Simulation summary

* α-Al2O3 (R-3c), Cd-for-Al substitution (Cd_Al), charge +1, spin 1, about C3 symmetry, nucleus: O with 4 Al at 1.86 to 1.98 Å, 2.6 Å from the atom with the most spin, mean of 3 alike: PBEsol on HSE06 geometries ¹⁷O Fermi contact term -1.83 MHz, anisotropic ¹⁷O hyperfine coupling constant b (A∥ = a + 2b) -3.81 MHz, oxygen-17 quadrupole coupling constant (QCC) 1.66 MHz, local spin population from Voronoi analysis 0.047 electrons
* baddeleyite-type HfO2, W-for-Hf substitution adjacent to a Si-for-Hf substitution (W_Hf–Si_Hf), charge -1, spin 1/2, about C1 symmetry, nucleus: O with 1 Si at 1.68 Å and 2 Hf at 2.10 to 2.18 Å, 3.75 Å from the atom with the most spin: DD-PBE0 on HSE06 geometries (remark: may be spin-contaminated) ¹⁷O Fermi contact term 44.9 MHz, anisotropic ¹⁷O hyperfine coupling constant b (A∥ = a + 2b) 8.93 MHz, oxygen-17 quadrupole coupling constant (QCC) -2.94 MHz, local spin population from Voronoi analysis -0.050 electrons
* beta-Ga2O3 (C2/m), Ag on Ga's site, charge -1, spin 1/2, on the Ga site with 6 O at a mean 2.00 Å, about C1 symmetry, nucleus: O with 2 Ga at 1.81 to 1.90 Å and 1 Ag at 2.15 Å, 2.15 Å from the atom with the most spin: r2SCAN on HSE06 geometries (remark: in a test radical the isotropic part was over 25% off the all-electron value) ¹⁷O Fermi contact term -49.4 MHz, anisotropic ¹⁷O hyperfine coupling constant b (A∥ = a + 2b) -21.7 MHz
* baddeleyite (ZrO2), Ru-for-Zr substitution (Ru_Zr), charge -1, spin 1/2, about C1 symmetry, nucleus: O with 1 Ru at 2.00 Å and 2 Zr at 2.05 to 2.08 Å, 2.0 Å from the atom with the most spin: r2SCAN on HSE06 geometries (remark: in a test radical the isotropic part was over 25% off the all-electron value) ¹⁷O Fermi contact term -1.56 MHz, anisotropic ¹⁷O hyperfine coupling constant b (A∥ = a + 2b) -4.97 MHz
* ZrSiO4 (I41/amd), vacancy of O next to a vacancy of O, charge -3, spin 1/2, about C1 symmetry, nucleus: O with 1 Si at 1.70 Å and 2 Zr at 2.10 to 2.20 Å, 3.8 Å from the atom with the most spin: DD-PBE0 on HSE06 geometries ¹⁷O Fermi contact term -13.8 MHz, anisotropic ¹⁷O hyperfine coupling constant b (A∥ = a + 2b) -1.76 MHz, local spin population from Voronoi analysis 0.012 electrons
* ordered Hf0.5Zr0.5O2 (Pc), W-for-Hf substitution adjacent to a Mg-for-Hf substitution (W_Hf–Mg_Hf), polar orthorhombic phase, Hf and Zr in alternate (001) planes, charge -1, spin 1/2, about C1 symmetry, nucleus: O with 1 W at 1.95 Å, 1 Zr at 2.21 Å and 1 Hf at 2.24 Å, 1.95 Å from the atom with the most spin: r2SCAN on HSE06 geometries (remark: in a test radical the isotropic part was over 25% off the all-electron value) ¹⁷O Fermi contact term -5.08 MHz, anisotropic ¹⁷O hyperfine coupling constant b (A∥ = a + 2b) -8.56 MHz
* rutile TiO2 (P42/mnm), Pd-for-Ti substitution (Pd_Ti), charge -2, spin 1, about D2h symmetry, nucleus: O with 2 Ti at 1.86 Å and 1 Pd at 2.10 Å, 2.1 Å from the atom with the most spin, mean of 2 alike: PBEsol on HSE06 geometries ¹⁷O Fermi contact term -31.9 MHz, anisotropic ¹⁷O hyperfine coupling constant b (A∥ = a + 2b) -3.65 MHz, oxygen-17 quadrupole coupling constant (QCC) -3.37 MHz, local spin population from Voronoi analysis 0.057 electrons
* α-quartz SiO2, Mg-for-Si substitution adjacent to a Hf-for-Si substitution (Mg_Si–Hf_Si), charge -1, spin 1/2, about C1 symmetry, nucleus: O with 1 Hf at 2.01 Å and 1 Mg at 2.03 Å, with the most spin: PBEsol on HSE06 geometries (remark: HSE06, which gave the structure, may spread the hole too far) ¹⁷O Fermi contact term -27.2 MHz, anisotropic ¹⁷O hyperfine coupling constant b (A∥ = a + 2b) -94.0 MHz, oxygen-17 quadrupole coupling constant (QCC) -11.4 MHz, local spin population from Voronoi analysis 0.653 electrons